DFT-r2SCAN run on rhombohedral YOF [R-3m], Br on O's site (remark: this charge state isn't settled) finished: distance from the Br atom to its nearest neighbour, Y (charge 0) = 2.62 Å, displacement of the Br atom from the lattice site (charge 0) = 0.43 Å, distance from the Br atom to its nearest neighbour, Y (charge -1) = 2.62 Å, displacement of the Br atom from the lattice site (charge -1) = 0.44 Å, distance from the Br atom to its nearest neighbour, Y (charge -2) = 2.64 Å, displacement of the Br atom from the lattice site (charge -2) = 0.46 Å